{"compound": "B2 AlRu", "system": "+4.5% [001]/[110] shear strain", "method": "HSEsol", "density of states within about 0.2 eV of the Fermi level [states/eV per atom]": 0.609, "mean Fermi velocity [10⁵ m/s]": 6.832, "energy relative to the unstrained cell [meV/atom]": 11.50, "shear stress [GPa]": 6.330}
{"compound": "orthorhombic MgSrBa2", "space_group": "Cmmm", "method": "GGA-PBEsol", "density of states within about 0.4 eV of the Fermi level [states/eV per atom]": 1.297}
{"compound": "rhombohedral Zn3Hg4Se2Te5", "space_group": "R3m", "system": "biaxially strained by +2.4% in the (11-20) plane, cell otherwise fixed", "method": "HSE", "energy relative to the unstrained cell [meV/atom]": 11.40, "mean in-plane stress, positive in tension [GPa]": 2.318}
{"compound": "monoclinic Sn4HfS10", "space_group": "C2/m", "method": "rVV10", "bulk modulus [GPa]": 36}
{"compound": "orthorhombic V2ZrC2", "space_group": "Immm", "method": "DFT-LDA", "density of states within about 0.2 eV of the Fermi level [states/eV per atom]": 0.362}
{"compound": "orthorhombic Li4Na2PSb", "space_group": "Pmm2", "method": "HISS+SOC", "calculated band gap [eV]": 1.30}
{"compound": "rhombohedral TiAl2CaO6", "space_group": "R3", "method": "r²SCAN", "lowest optical phonon at the zone centre (negative if imaginary) [cm⁻¹]": 171.7, "mean electronic relative permittivity": 4.055, "long-wavelength refractive index (mean over directions)": 2.014, "birefringence (extraordinary less ordinary index)": -0.091}
{"compound": "tetragonal WFr2OCl5", "space_group": "I4mm", "system": "at p = 4 GPa", "method": "r²SCAN+SOC", "volume [Å³ per atom]": 26.0}
{"compound": "tetragonal InY2CaS", "space_group": "P4/mmm", "method": "BLYP+U", "volume [Å³ per atom]": 29.4}
{"compound": "tetragonal HgNa2SiS4", "space_group": "I-42m", "system": "under uniaxial strain of -4.5% in the [110] direction, other dimensions fixed", "method": "SCAN", "calculated smallest direct gap [eV]": 2.050}
{"compound": "tetragonal Zn2GeTe4", "space_group": "I-42m", "system": "uniaxial strain ε = -1.5% along [100]", "method": "r²SCAN", "remark": "without LO-TO splitting", "highest zone-center phonon [cm⁻¹]": 223}
{"compound": "CsLiCdS2", "space_group": "I-4m2", "method": "TM", "formation energy [eV per atom]": -1.15}
{"compound": "tetragonal AuPdZr4", "space_group": "P4/mmm", "method": "GGA-PBEsol", "formation energy [eV per atom]": -0.47}
{"compound": "cubic RhPtMo6", "space_group": "Pm-3", "method": "SCAN+rVV10", "remark": "doubtful", "density of states within about 0.2 eV of the Fermi level [states/eV per atom]": 1.015}
{"compound": "tetragonal Ni2Ir2GeSi", "space_group": "P4mm", "method": "HSE", "remark": "without LO-TO splitting", "highest zone-center phonon [cm⁻¹]": 435}
{"compound": "orthorhombic S", "space_group": "Cmcm", "method": "B1WC", "calculated band gap [eV]": 2.20, "expt.": "S (Fddd): band gap = 2.5 eV"}
{"compound": "Mg4SSe3", "space_group": "Pm-3m", "system": "-0.8% uniaxial strain along [110]", "method": "r²SCAN", "calculated smallest direct gap [eV]": 2.542}
{"compound": "LiTaO2", "space_group": "P63/mmc", "method": "r²SCAN", "hole mass (harmonic mean over directions) [m_e]": 0.666}
{"compound": "orthorhombic MnCr2", "space_group": "Cmcm", "system": "biaxially strained by +1.6% in the (010) plane, cell otherwise fixed", "method": "MEAM (force field)", "remark": "without LO-TO splitting", "highest zone-center phonon [cm⁻¹]": 239}
{"compound": "MgHfPd2", "space_group": "Fm-3m", "system": "+3% biaxial strain in the (111) plane", "method": "HSE", "volume [Å³ per atom]": 17.6}
{"compound": "Zr2RuAl3", "space_group": "R-3m", "method": "HSE", "calculated band gap [eV]": 0.00}
{"compound": "InGa3P3Sb", "space_group": "P3m1", "method": "GGA-PBEsol", "remark": "without LO-TO splitting", "highest zone-center phonon [cm⁻¹]": 361}
{"compound": "orthorhombic Ga3B2P5", "space_group": "Imm2", "system": "with the lattice vectors of Ga3B2As5", "method": "HSE", "calculated smallest direct gap [eV]": 1.829}
{"compound": "monoclinic Ta2WS2Se4", "space_group": "Cm", "method": "DFT-LDA", "remark": "doubtful: it includes the strain energy of another functional's geometry", "formation energy [eV per atom]": -0.89}
{"compound": "trigonal Cd3Pt2", "space_group": "P-3m1", "method": "GGA-PBEsol", "lowest optical phonon at the zone centre (negative if imaginary) [cm⁻¹]": 78.71}
{"compound": "monoclinic HfMgSiO5", "space_group": "Cc", "system": "at p = 12 GPa", "method": "r²SCAN+D3(BJ)-ATM", "calculated smallest direct gap [eV]": 5.253}
{"compound": "tetragonal GaZn2Ti3", "space_group": "P4/mmm", "system": "(001) biaxial strain, ε = +1.5%", "method": "HSE", "calculated band gap [eV]": 0.00}
{"compound": "orthorhombic MgLi2Br4", "space_group": "Cmmm", "method": "HSE", "volume [Å³ per atom]": 23.8}
{"compound": "trigonal HgCd2Te3", "space_group": "P3m1", "method": "GGA-PBEsol", "lowest optical phonon at the zone centre (negative if imaginary) [cm⁻¹]": 21.90, "mean lattice thermal conductivity at 300 K [W/(m K)]": 2.284, "lattice thermal conductivity across the c axis at 300 K [W/(m K)]": 2.361, "lattice thermal conductivity along the c axis at 300 K [W/(m K)]": 2.130, "mean lattice thermal conductivity at 300 K with a single isotope of each element [W/(m K)]": 2.303}
{"compound": "tetragonal GaCa2SbO6", "space_group": "I4/m", "method": "HSE", "calculated band gap [eV]": 4.07}
{"compound": "PtCu2In", "space_group": "I-4m2", "method": "HSE", "density of states within about 0.2 eV of the Fermi level [states/eV per atom]": 0.271, "mean Fermi velocity [10⁵ m/s]": 10.47}
{"compound": "trigonal Hf5S3Se5Te2", "space_group": "P3m1", "method": "rVV10", "volume [Å³ per atom]": 25.8}